First-principles data

Task: estimate the r2SCAN+rVV10 result for the reaction Ta-O + HF → Ta-F + H-O of one molecule with one Ta-O bond in non-crystalline Ta2O5 (at one 2.01 Å bond picked for a low transition state, with the attacked Ta bonded to 5 O, and the leaving O to 3 Ta at angles of 100° and 141° to the bond, before the molecule comes) (remark: a learned potential made the glass).
Answer: Bader charge on Ta at the site of attack 2.91 e and Bader effective charge of the departing O atom -1.26 e